Formula  Symmetry  System  Functional  Remark  Result
orthorhombic LaPdIn4 (110) surface  Cmcm  13.2 Å thin film  r2SCAN+rVV10  -  E_vac − EF 3.68 eV
hexagonal Ta4AuC2As (11-20) surface  P-6m2  6.5 Å thin film  PBEsol  -  density of states N(E) averaged over approximately EF ± 0.2 eV 0.616 states/eV per atom
hexagonal ordered In0.5Ga0.5Se  P-6m2  Br dopant on a Se site (site 2 of 4), 1 in every 24 substituted  r2SCAN+D3(BJ)  doubtful  substitutional energy 1.08 eV
cubic PtIn2  Fm-3m  Si dopant on an In site, 1 in every 16 substituted  MACE-MPA-0 (machine-learned potential)  -  substitutional energy 0.28 eV
trigonal Ag2Cu  P3m1  -  r2SCAN+rVV10  -  density of states N(E) averaged over approximately EF ± 0.4 eV 0.260 states/eV per atom
C14 TaCo2  -  Hf dopant on a Co site (site 1 of 2), 1 in every 24 substituted  r2SCAN+rVV10  -  substitutional energy 0.73 eV
rhombohedral NaMnCl3  R-3  -  LDA  -  maximum site-projected spin moment 4.595 μB
tetragonal NbPd4 (100) surface  I4/m  6.2 Å thin film  r2SCAN  -  γ_surf 2.20 J/m2